DFT results

Task: estimate the r2SCAN+rVV10 result for a single quintuple layer of Ga2Se2Te in the α-In2Se3 type with Se-Ga-Se-Ga-Te atomic sheets from the bottom (relaxed from a polar start, fourfold metal below and sixfold above) (remark: not checked against measurements; another form is lower than the polar one).
Answer: thickness between its outer atomic planes 6.41 Å, height of the middle anion above the metals' mean 0.381 Å, out-of-plane 2D polarization (positive upward) -6.95 pC/m and electrostatic potential step (vacuum above minus below) -0.785 V